[RPBE//r²SCAN+rVV10] H/Si0.5Ge0.5(100)-(2×1) at a coverage of one H on each dimer atom, etch step (*Ge)(*GeH)(*Si)SiH → the surface without it + SiH2(g) (SiH2 leaving, with its neighbour's H), at the Si that starts bonded to H at 1.49, Si at 2.36, Ge at 2.40 and Ge at 2.45 Å, whose 2.40 Å bond breaks, whose 2.36 Å bond breaks, whose 2.45 Å bond breaks, 1.22 nm² cell (remark: not checked against measurements; one random arrangement of the alloy): reaction energy (to the separated products, at the best site found) = 4.61 eV
[RPBE//rev-vdW-DF2] reaction Ti(Cp)* → Ti* + (Cp)* on Si/Ti-terminated Ti5Si3(0001) (remark: this method puts whole depositions too far uphill; the program warned about an electronic state): reaction energy for separately adsorbed reactants and products = 1.07 eV
[RPBE//rev-vdW-DF2] step Al(hfac)(CH3)2* → Al(CH3)2* + hfac* on the Rh(100) surface, hfac: hexafluoroacetylacetonate (remark: this method puts whole depositions too far uphill): reaction energy for separately adsorbed reactants and products = 0.34 eV
[rev-vdW-DF2//r²SCAN+rVV10] (101) surface of α-cristobalite SiO2 with a single-silanol density of 4.9 nm⁻², etch step (*O)3SiF + HCl(g) + NH3(g) → (*O)2SiClF + *OH + NH3(g) (HCl breaking the Si-O back bond, with NH3 as the proton's relay), A_cell = 1.63 nm² (remark: not checked against measurements; the product is barely a minimum): final-state energy relative to the separated reactants (products still adsorbed) = 0.17 eV
[RPBE//r²SCAN+rVV10] fluorine-terminated bixbyite-type Y2O3(111) with a F surface density of 9.3 nm⁻², etch step HBr(g) → Br (on 1 Y) + H (on 1 O) (HBr splitting its H-Br bond, starting over Y and O), 1.94 nm² slab cell (remark: not checked against measurements; the surface has many forms, and lower ones may exist): reaction energy relative to the separated reactants = -1.00 eV
[RPBE//rev-vdW-DF2] the reaction EtCpH* → (EtCp)* + H* on Al-terminated Ni2Al3(10-11), EtCpH: 1-ethylcyclopentadiene (remark: not checked against measurements): reaction energy for separately adsorbed reactants and products = -0.26 eV
[rev-vdW-DF2] the reaction cyclo[CCCH2CH2CCCH2CH]* → cyclo[CCCH2CH2CCCHCH]* + H* on Ir(100) (remark: not checked against measurements): reaction energy for separately adsorbed reactants and products = -0.14 eV
[r²SCAN+rVV10//rev-vdW-DF2] surface reaction ZrBr4* + SiH3* → ZrBr3* + SiH3Br* on the Si-terminated ZrSi2(021) surface (axes c < a < b) (remark: this method puts whole depositions too far uphill): reaction energy for separately adsorbed reactants and products = 0.88 eV